crystal	space group	case	method	remark	result
pristine Ru(0001)	-	(2,4-dimethylpentadienyl)(ethylcyclopentadienyl)ruthenium adsorbed, 1.01 nm² surface unit cell	r2SCAN+rVV10	crowded by its periodic images; the adsorbed molecule has a nearly broken bond	molecular adsorption energy (negative if bound) -3.23 eV
AlF₃ + SiCl₃ → AlF₂ + SiCl₃F (abstraction, gas phase)	-	-	ωB97X-D3(BJ)	-	Al-F distance (reacting bond in the first reactant) 1.64 Å; Al-F Mayer bond order (reacting bond in the first reactant) 1.15; Hirshfeld charge on the Al in the first reactant 0.86 e
Rh₃In₂S₂	R3̄m	r2SCAN lattice parameters and atomic positions	PBEsol + Boltzmann transport with a constant mean free path	the same calculation in r2SCAN missed its lab check	ordinary weak-field Hall coefficient at 295 K (negative if electron-like) (field along a) 4.20 ×10⁻¹⁰ m³/C; ordinary weak-field Hall coefficient at 295 K (negative if electron-like) (field along c) 6.42 ×10⁻¹⁰ m³/C; ordinary weak-field Hall coefficient at 295 K (negative if electron-like) (averaged over directions) 4.94 ×10⁻¹⁰ m³/C
gas-phase dissociative electron attachment e⁻ + Me-amd → CH3NCCH3⁻ + NMe	-	parent molecule: the neutral radical of the N,N'-dimethylacetamidinato ligand	CCSD(T)//ωB97X-D3(BJ)	not checked against measurements	thermochemical threshold energy at 0 K 2.78 eV
the gas-phase dissociative electron attachment e⁻ + SbH2(NCO) → SbH2 + NCO⁻	-	-	CCSD(T)//ωB97X-D3(BJ)	not checked against measurements	thermochemical threshold energy at 0 K -0.38 eV
Ge(111) with a monolayer of H (one on each outermost Ge atom)	-	etch step (*Ge)2GeF2 + HF(g) + NH3(g) → (*Ge)GeF3 + *GeH + NH3(g) (HF breaking the Ge-Ge back bond, with NH3 as the proton's relay; once the site has reacted with 1 HF), 1.25 nm² supercell	transition-state theory on RPBE//r2SCAN+rVV10	r2SCAN+rVV10 missed its lab check on barriers	log10 of the rate constant of crossing the barrier in s⁻¹ (from the adsorbed state, 25 °C) -16.6; log10 of the rate constant of crossing the barrier in s⁻¹ (from the adsorbed state, 250 °C) -4.5; log10 of the rate constant of crossing the barrier in s⁻¹ (from the adsorbed state, 600 °C) 2.0
thermal ALD of Rh on Rh(111) from Rh(CH2CHCH2)3, then H2O2	-	doses: 10 Pa for 2 s then 100 Pa for 10 s, with 5 s purges	a mean-field microkinetic model on r2SCAN+rVV10//rev-vdW-DF2 (worse than guessing on published processes)	this model missed its lab check; depends on steps whose barriers are unknown; the model has no sink for the precursor's carbon, so any that stays limits growth; the slab's lower magnetic state isn't used; no growth of Rh, with solid C favoured; that may be false, as this functional puts deposition too far uphill	net Rh growth per cycle (100 °C) 0.00 atoms/nm²
wurtzite ZnO doped with 66.7% Mg on the cation sites	-	(0001) growth plane, +1% biaxial strain, disorder represented by a single quasi-random Mg₃₂Zn₁₆O₄₈ supercell	DFT-LDA	the same calculation in r2SCAN+rVV10 missed its lab check	optical permittivity perpendicular to c 3.43; optical permittivity along c 3.52
aluminium nitride (AlN)	P6₃mc	O on N's site at the threading mixed (a+c) dislocation, Burgers vector b = 1/3⟨11-23⟩, ξ ∥ [0001], glide plane (11̄00), most stable core structure found, defect spacing of 10.0 Å along the dislocation line	r2SCAN meta-GGA	this method missed its lab check in Si; may not be converged with the cell's size	binding energy to the dislocation (positive if they attract, charge +1) 1.67 eV; binding energy to the dislocation (positive if they attract, charge 0) 3.16 eV; binding energy to the dislocation (positive if they attract, charge -1) 4.67 eV
adsorbed cyclo[CH₂CH₂CH₂CH₂CH₂] on C54-phase TiSi₂(111) (Si termination)	-	-	r2SCAN+rVV10//rev-vdW-DF2	the same calculation in rev-vdW-DF2 missed its lab check on binding energies	harmonic free energy of adsorption at 10 Pa (200 °C) 0.74 eV; harmonic free energy of adsorption at 10 Pa (300 °C) 0.96 eV; harmonic free energy of adsorption at 10 Pa (400 °C) 1.19 eV
bare Cu(111) surface	-	N atom (in C6H18N3Ti; bonded to 2 C and Ti; one of 3 alike) of the adsorbed product of the step Ti(NMe2)4 → Ti(NMe2)3* + NMe2*, θ = 1.14 nm⁻²	PBEsol ΔSCF on r2SCAN+rVV10 geometries	its lab check passed, but had no case like this; the product may have lower forms	core-level N 1s binding energy (from the Fermi level, calibrated to one measured line) 398.20 eV
pristine NiO(100) surface	-	etch step *Ni + *OH + HCl(g) → *Ni-Cl + H2O(g) (HCl turning OH into H2O; once the site has reacted with 1 HCl), surface unit cell of 1.38 nm²	r2SCAN+rVV10	no Hubbard U	zero-point correction to the activation barrier (from the adsorbed state) -0.09 eV; zero-point correction to the transition-state energy (relative to the separated reactants) -0.04 eV; zero-point correction to the adsorption energy before reaction 0.05 eV; zero-point correction to the reaction energy (from the separated reactants to the separated products) 0.06 eV